Calculated properties

Formula	Space group	Case	Method	Result
Mo5B6	Cmmm	+3% biaxial strain in the (010) plane, other dimensions held	GGA-PBEsol	DOS near EF (about ±0.4 eV) 0.448 states/eV per atom; strain energy 39.03 meV atom⁻¹; average in-plane stress (σxx + σyy)/2 (tensile > 0) 19.88 GPa
AlV6SiC4	P-6m2	-	GGA-PBEsol	DOS near EF (about ±0.4 eV) 0.554 states/eV per atom